r²SCAN predicts that a neutral missing oxygen atom in cubic spinel In2ZnO4 (oxygen-rich environment) has a formation enthalpy of 4.3 eV.

r2SCAN+rVV10 gives a neutral Se vacancy in VSe5 (Cmcm) (site 8f at 0 0.43 0.65, Se-rich) a formation enthalpy of 0.7 eV.

r²SCAN gives a neutral missing nitrogen atom in Ca5Si2N6 (C2/m) (under N-rich conditions, 4i site with fractional coordinates 0.36, 0, 0.07) a formation enthalpy of 4.0 eV.

r²SCAN gives a neutral missing oxygen atom in α-Cu3As2O8 (P21/c) (Wyckoff position 4e at (0.04, 0.18, 0.41), O-rich limit) a formation enthalpy of 2.0 eV.

r²SCAN gives a neutral missing titanium atom in TiSi2-type TiGe2 (titanium-rich environment) a formation enthalpy of 3.2 eV.

r2SCAN+rVV10 gives a neutral missing cadmium atom in ordered Cd0.5Zn0.5Te (R3m) (cadmium-rich environment) a formation enthalpy of 2.4 eV.

r²SCAN predicts that a neutral missing zirconium atom in Al3Zr3N (Fd-3m) (zirconium-rich environment) has a formation enthalpy of 3.8 eV.

r²SCAN predicts that a neutral Gd vacancy in Gd5Lu3O12 (I212121) (site 4b at 0.25 0.97 0, Gd-rich) has a formation enthalpy of 13.2 eV.

r²SCAN predicts that a neutral missing magnesium atom in Mg2BaGe2 (I4/mmm) (magnesium-rich environment) has a formation enthalpy of 1.4 eV.

r2SCAN+rVV10 gives a neutral missing phosphorus atom in PdK4P2S8 (P-1) (phosphorus-rich environment) (remark: ends as S on P's site beside a vacancy of S) a formation enthalpy of 3.3 eV.

r²SCAN predicts that a neutral missing fluorine atom in TiY4Si2O9F6 (Cmcm) (4c site (0, 0.3, 0.25), under F-rich conditions) has a formation enthalpy of 4.8 eV.

r²SCAN gives a neutral missing selenium atom in orthorhombic Cu2GeSe3 (2b lattice site, (x, y, z) = (0, 0.5, 0.26), Se-rich chemical potential limit) a formation enthalpy of 1.6 eV.